Computed values

[PBEsol] CaLa2Se4 in Fd-3m: V/N = 33 Å³ per atom
[SG4] cubic intermetallic VMnGa2 in F-43m, No. 216: V/N = 13 Å³ per atom